Computed values

GGA-PBE run on (11-20) hexagonal MoP surface, slab thickness = 4.9 Å finished: work function Φ = 4.71 eV
SevenNet-0 (machine-learned potential) run on In2AgAu5O4 [No. 6] finished: Voigt–Reuss–Hill shear modulus = 13.96 GPa, VRH-averaged elastic modulus E = 39.84 GPa, highest Γ-point phonon frequency of the simulation cell = 852.4 cm-1
PW91 run on (100) AgCuAu2Sn2 surface [No. 71], slab thickness = 4.1 Å (remark: doubtful: it includes the strain energy of another functional's geometry) finished: surface formation energy = 0.78 J/m2
GGA-PBEsol run on CoCuAl2 [No. 123], Ru_{Co}, Ru doping level: 25% finished: electronic density of states near the Fermi level (within about 0.4 eV) = 0.405 states/eV per atom, spin polarisation of the electronic states near the Fermi level = -0.19 %, total magnetization of the cell = 0.119 μB, highest spin magnetic moment among all atomic sites = 0.080 μB